Calculated properties

Ga4P3As in I-42m by GFN1-xTB (tight binding) -> elastic constant C44 45.45 GPa, Poisson's ratio (Hill average) 0.270, Vickers hardness (empirical estimate) 5.417 GPa, longitudinal speed of sound in a polycrystal 5.292 km/s, transverse speed of sound in a polycrystal 2.971 km/s, elastic Debye temperature 347.1 K
intermetallic Mn₂Ni₃Au₃ in P-4m2 by MACE-MPA-0 (machine-learned potential) -> elastic constant C44 70.92 GPa
body-centered cubic Mo by DFT-PBEsol -> elastic constant C44 106.0 GPa, Poisson's ratio (Hill average) 0.307, longitudinal speed of sound in a polycrystal 6.569 km/s, transverse speed of sound in a polycrystal 3.468 km/s, elastic Debye temperature 464.5 K; vs expt.: C44 109.2 GPa (single crystal, 273 K), Poisson's ratio 0.293 (fiber), longitudinal speed of sound 6286 m/s, transverse speed of sound 3505 m/s (293 K), Debye temperature 380 K (approximate value)
Ca₂GaSbO₆ in P4/mmm by DFT-r2SCAN (remark: doubtful: the cell is unstable against strain in DFT) -> elastic constant C44 54.34 GPa, Poisson's ratio (Hill average) 0.292, longitudinal speed of sound in a polycrystal 7.458 km/s, transverse speed of sound in a polycrystal 4.045 km/s, elastic Debye temperature 589.9 K